Compound	Symmetry	Functional	Theoretical bandgap energy [eV]	experiment
F4KNaO2W	P4/nmm, no. 129	HSE06	4.07	-
AlMoO4	C2/m, no. 12	HSE06	2.17	-
Fe4K2O7	P-31m, no. 162	r2SCAN+U+rVV10	2.32	optical gap 1.44 eV (powder, UV-visible diffuse reflectance)
Ba3Hf2O7	I4/mmm, no. 139	DD-RSH-CAM with spin-orbit coupling	6.43	-